A surface F atom (bonded to Hf; 0.5 Å below the adsorbate-free surface's top heavy atom) beside intact adsorbed AsH3 on fluorinated monoclinic HfO2(-111), with 18.3 F per nm² (coverage 0.76 per nm²) was studied in r2SCAN+rVV10 (remark: the surface is metastable, as it has a lower form; a bond of the surface opens), where its r(F-Hf) equals 1.91 Å.